Simulation summary

compound, system, theory, remark, "Hf 4f7/2 core ionization energy (relative to the vacuum level of the surface with no adsorbate, calibrated using one experimental peak) [eV]"
hydroxylated m-HfO2(001) slab with 7.6 bridge-bonded OH per nm² of surface, "Hf atom (in C3H8HfN; bonded to N, and to 4 O of the surface) of the adsorbed product of the step O-H* + (O)2Hf(NEtMe)2* → (O)3Hf(NEtMe)* + HNEtMe (earlier: Hf(NEtMe)4 binds at O-H and loses NEtMe as HNEtMe, then the grafted group loses NEtMe as HNEtMe to another O-H), adsorbed at an areal density of 0.95/nm²", HSE06 ΔSCF on r2SCAN+rVV10 geometries, "its lab check passed, but had no case like this; its calibration, in a metal, may not carry over; the product may have lower forms; less sure for a transition metal in a compound", 20.99
a-SiO2 with 2.1 OSiMe3/nm² and 2.1 OH/nm², "Hf atom (bonded to 4 I, and to 2 O of the surface) of intact adsorbed HfI4, adsorbed at an areal density of 0.69/nm²", HSE06 ΔSCF on r2SCAN+rVV10 geometries, "its lab check passed, but had no case like this; one small patch, and a learned potential made the glass; the surface is metastable, as it has a lower form; its calibration, in a metal, may not carry over; less sure for a transition metal in a compound", 21.76
"hydroxylated monoclinic ZrO2(-111), with 4.5 bridging OH per nm²", "Hf atom (bonded to O and 11 C, and to O of the surface) of intact adsorbed Hf(MeCp)2Me(OMe), coverage 0.75 per nm²", HSE06 ΔSCF on r2SCAN+rVV10 geometries, "its lab check passed, but had no case like this; its calibration, in a metal, may not carry over; less sure for a transition metal in a compound", 20.70